Computed values

Formula  Symmetry  Case  Theory  Result
SrAg3  R-3m  -  r²SCAN+SOC  DOS near E<sub>F</sub> (about ±0.2 eV) 0.338 states/eV per atom; average Fermi velocity 8.697 10⁵ m/s
rhombohedral Mo<sub>2</sub>Cr<sub>3</sub>Fe intermetallic  R-3m  -  PBEsol  DOS near E<sub>F</sub> (about ±0.2 eV) 1.465 states/eV per atom
tetragonal Co<sub>5</sub>Ni<sub>2</sub> intermetallic  I4/mmm  pressure: 2 GPa  r2SCAN  DOS near E<sub>F</sub> (about ±0.2 eV) 0.819 states/eV per atom; spin polarization near the Fermi level -66.45 %; maximum local spin moment 1.890 μ_B
tetragonal cobalt disilicide (CoSi<sub>2</sub>)  I4/mcm  -  PBEsol  DOS near E<sub>F</sub> (about ±0.2 eV) 0.353 states/eV per atom